{"compound": "trigonal SrNi₂F₆", "space_group": "P-31m", "system": "(10-10) facet, half a plane of SrF₂ termination above Ni", "method": "r²SCAN+U", "filled surface-state position with respect to the VB maximum [eV]": 0.27, "energy of the lowest unoccupied surface state below the CBM [eV]": 0.63, "directionally averaged tensile surface stress [N/m]": 0.0}